MgZr8 (space group I4/mmm, #139) by r2SCAN with the coupling to phonons => electronic heat capacity coefficient calculated with r2SCAN, after any correction for spin-orbit interaction 41.20 mJ/(mol K²)
MgRhP (space group P-62m, #189) by r²SCAN => modulus of rigidity 70 GPa, Young's modulus of elasticity 181 GPa
HfIrSn (space group P-62m, #189) by r²SCAN => volume 19.0 Å3/atom
ZnGaON (space group Pmc21, #26) by Boltzmann equation in r2SCAN => coherence fraction κC/(κP + κC) at 300 K from r2SCAN BTE calculations 0.00 %, κL,max/κL,min at 300 K (r2SCAN, BTE) 1.34, r2SCAN BTE phonon thermal conductivity κph in the direction of poorest heat conduction at 300 K 32.28 W/m·K, mean ratio of phonon line width to phonon frequency at 300 K (DFT-BTE, r2SCAN) 0.90 %, κl,avg at T = 300 K (r²SCAN) 38.2 W/m·K
Ca3InN (space group Pm-3m, #221) by r²SCAN => crystal density 3.46 g cm⁻³, E_hull (compound itself excluded from the hull) 52 meV/atom, cohesion energy 3.46 eV atom⁻¹, Fermi-level density of states 0.59 per eV per atom
VAu4 (space group I4/m, #87) by r²SCAN => net spin moment 0.00 μ_B/atom; vs experiment: saturation moment per atom 0.2 μB (0 K, approximate value, ordered alloy)
Zr2GaN (space group P63/mmc, #194) by isotropic Eliashberg theory in r2SCAN => isotropic Eliashberg Tc 0.8 K
CaCu5 (space group P6/mmm, #191) by r²SCAN => formation energy -0.12 eV atom⁻¹
cubic antiperovskite Na3OBr, temperature: 300 by HSE => κL along the highest-κL direction (BTE, HSE06, 300 K) 1.99 W/m·K, HSE06-BTE average κ_lat at 300 K with no isotope scattering 1.99 W/m·K, 4-phonon scattering normalised by total scattering for heat-transporting modes at 300 K (phonon Boltzmann equation, HSE06 hybrid DFT) 29.8 %, phonon mean free path at which the normalized cumulative κL reaches 0.5 (BTE with HSE06, T = 300 K) 2.6 nm, a-axis lattice thermal conductivity at 300 K (BTE, HSE06) 1.99 W/m·K, lattice thermal conductivity κb at 300 K from HSE06 BTE calculations 1.99 W/m·K
Zr3GaC2 (space group P63/mmc, #194) by r²SCAN => volume 15.7 Å3/atom
Sc2Co3Si5 (space group C2/c, #15) by r²SCAN => modulus of rigidity 90 GPa, Young's modulus of elasticity 229 GPa
CdMoO2(PO4) (space group P21/c, #14) by r2SCAN+rVV10 => formation energy -2.16 eV atom⁻¹
VCu (space group P21/m, #11) by r2SCAN, from the optical spectrum => Drude plasma energy ħω_p 3.40 eV
BaAgIn4 (space group Cmcm, #63), element: In by r2SCAN, harmonic => min. optical phonon freq. at Γ (DFT-r2SCAN, neg. if imag.) 34 cm⁻¹, r2SCAN frequency of the highest-lying Γ phonon before the LO-TO correction 156 cm⁻¹, lowest cell-doubling phonon frequency (r2SCAN, negative if imaginary) 7 cm⁻¹, largest imaginary phonon frequency (r2SCAN, given as negative, 0 if none) 0 cm⁻¹, highest phonon frequency calculated with r2SCAN 158 cm⁻¹, mode-averaged phonon frequency ω_avg from the r2SCAN meta-GGA 83 cm⁻¹
Ba4SrO5 (space group I4/m) by r2SCANh => volume 20.4 Å3/atom
Al5O6(BO3) (space group Cmc21, #36), (021) face by r²SCAN (remark: may be polar) => E_surf 1.44 J/m^2
Zn5SeS4 (space group I-4m2, #119) by HSE => calculated smallest direct band-gap energy Eg,dir 3.05 eV, calculated band gap including spin-orbit coupling 2.97 eV
CsZnPO4 (space group Pnma, #62) by the Bethe-Salpeter equation for an X-ray absorption spectrum (on r2SCAN's bands) => Bethe–Salpeter P 1s photoabsorption cross section at the lowest-energy peak 0.59 Mb
ScReAl (space group Imma, #74) by r²SCAN => width of the spectral range with hyperbolic behavior 0.00 eV, C* 1, CIELAB L* 77.9, a* -1, yellowness (b*) 1, smallest principal value of ħω_p 4.24 eV
HfTi2N4 (space group Pnma, #62) by r²SCAN => bulk modulus K 211 GPa
LaAg2Zn3 (space group P6/mmm), (30-31) surface by r²SCAN => work function 3.48 eV
IrSbTe (space group P213) by HSE06 with spin-orbit coupling where it matters, over all directions => CBM effective mass 0.75 m₀
KLi2P (space group P6/mmm, #191) by HSE => volume 26.1 Å3/atom
TaNb12In3(011) (space group Pmmm, #47) by r²SCAN => E_surf 2.19 J/m^2
Hf4CN (space group P-3m1) by r²SCAN => rms Fermi velocity 3.39 10⁵ m/s, plasma frequency along the a axis 3.91 eV, plasma frequency ωp along b 3.91 eV, ωp,c 3.06 eV
Ca2TeCl2(0001) (space group R-3m, #166) by r2SCAN+rVV10 => VBM depth below vacuum 5.58 eV
Pu2Ir3Ge (space group R-3m, #166) by r²SCAN => formation energy -0.77 eV atom⁻¹
Pb2Sn2As3 (space group R-3m) by r²SCAN => rms Fermi velocity 7.44 10⁵ m/s, plasma frequency along the a axis 4.08 eV, plasma frequency ωp along b 4.08 eV, ωp,c 3.21 eV
Mn3TeO6 (space group R-3, #148) by r²SCAN => modulus of rigidity 49 GPa, Young's modulus of elasticity 130 GPa
LaCrO4Cl (space group C2/m, #12) by r2SCAN+U => net spin moment 0.00 μ_B/atom
CsMgH3 (space group R-3m, #166) by r2SCAN with independent particles and HSE06's gap, at 589 nm => refractive-index anisotropy Δn at 589 nm (when below the direct energy gap) 0.003, index of refraction at λ = 589 nm (if hν is below the direct bandgap) 1.86
Zr4Cu2In5 (space group P2/m, #10) by r²SCAN => volume 20.4 Å3/atom